First-principles data

1. (110) Y2MgNi2 surface (P4/mbm, No. 127), without spin polarization: DFT (r2SCAN) surface energy 1.25 J/m2
2. coloradoite (HgTe), (100) slab, alternative termination: DFT-PBE surface energy 0.71 J/m2
3. BaSr2Pt3 (P-62m), (11-20) surface: r2SCAN+rVV10 surface energy 0.82 J/m2
4. (100) Nb2Sn5 surface (P4/mbm, No. 127), alternative termination: r2SCAN+rVV10 (remark: perhaps lowered by a distortion) surface energy 0.55 J/m2
5. (331) Heusler YPd2Sn surface: DFT (r2SCAN) surface energy 1.21 J/m2
6. (131) gamma-Ga surface (Cmcm, No. 63): DFT (r2SCAN) surface energy 0.59 J/m2 [expt.: Ga (Cmce): mean surface energy 0.77 J/m² (293 K)]
7. (11-23) LiBi3O6 surface (R3, No. 146): r2SCAN+rVV10 (remark: may be polar) surface energy 0.77 J/m2
8. (310) Yb2MgSi2 surface (P4/mbm, No. 127): r2SCAN+rVV10 surface energy 1.41 J/m2
9. CaMgSi (P4/nmm), (001) surface: DFT (r2SCAN) surface energy 0.58 J/m2
10. (112) Zn2GeS4 surface (I-4, No. 82): r2SCAN+rVV10 surface energy 0.72 J/m2
11. KZr2Se4 (P2/m), (001) surface, another cut: DFT-PBE surface energy 0.36 J/m2
12. (110) PdPb2 surface (I4/mcm, No. 140), alternative termination: r2SCAN+rVV10 surface energy 0.69 J/m2
13. (001) LaTa6Ru3 surface (P4/mmm, No. 123), alternative termination: DFT (r2SCAN) surface energy 1.42 J/m2
14. (101) K4Zr6SbTe11 surface (Pm, No. 6): DFT (r2SCAN) surface energy 0.30 J/m2
15. (10-10) dhcp La surface: DFT-PBE surface energy 0.74 J/m2
16. CsIr2Si2 (Fddd), (111) surface: DFT (r2SCAN) surface energy 0.48 J/m2